AuCu₄Pd₄ (I4/mmm) by r²SCAN → lightness (L*) 83, a* value 1, CIELAB b* 7, chroma (C*_ab) 7
GaRuMnV (P4mm) by r²SCAN → lightness (L*) 79, a* value 1, CIELAB b* 2, chroma (C*_ab) 3
SnAl₃Ca₄ (Pmm2) by r²SCAN → lightness (L*) 74, a* value 7, CIELAB b* 4, chroma (C*_ab) 9
RhNi₂Sb₆ (P-31m) by r²SCAN → lightness (L*) 85, a* value -2, CIELAB b* 0.00, chroma (C*_ab) 2
Pt8Si (I4/mmm) by r²SCAN → lightness (L*) 84, a* value 0.00, CIELAB b* 3, chroma (C*_ab) 3
Ni3PdAl4 (P4/mmm) by r²SCAN → lightness (L*) 64, a* value 4, CIELAB b* -15, chroma (C*_ab) 15
Zn₄Au₆Ca (P-6m2) by r²SCAN → lightness (L*) 92, a* value -2, CIELAB b* 8, chroma (C*_ab) 8
SnPd₄ (Fdd2) by r²SCAN → lightness (L*) 81, a* value 0.00, CIELAB b* 5, chroma (C*_ab) 5